Calculated properties

Hf6Mo3Tl2In (Cmmm)
functional: PBEsol
v_L (polycrystal): 3.939 km/s
polycrystalline transverse sound velocity: 2.024 km/s
Debye temperature derived from elastic moduli: 250.1 K